Compound  Space group  Case  Theory  Result
NaLiZnS2  P3m1  on the lattice of NaLiZnSe2  HSE06  mean distance to the nearest neighbour 2.520 Å; mean distance from the S site to its 4 nearest neighbours 2.479 Å
trigonal zirconia (ZrO2)  P3_121  lattice fixed to that of TiO2  PBEsol  mean distance to the nearest neighbour 1.950 Å; mean distance from the Zr site to its 4 nearest neighbours 1.952 Å
NbW7  P4/mmm  +3.6% uniaxial strain along [110], other dimensions held  r²SCAN  mean distance to the nearest neighbour 2.785 Å; shortest distance from W to its first shell of neighbours 2.781 Å; longest distance from W to its first shell of neighbours 2.797 Å
rhombohedral CsSbTe2  R3m  [0001], [11-20] shear strain component = +1.2%  HSE06  mean distance to the nearest neighbour 3.262 Å; shortest distance from Te to its first shell of neighbours 3.086 Å; longest distance from Te to its first shell of neighbours 3.097 Å